First-principles data

tetragonal AgV2O4 (I4_1/amd), NM calculation | LDA | atomic volume: 10.7 Å3/atom
monoclinic Ge2Sb2Te5 (Cm), uniaxially strained by +3% along [001] | PBE | atomic volume: 32.8 Å3/atom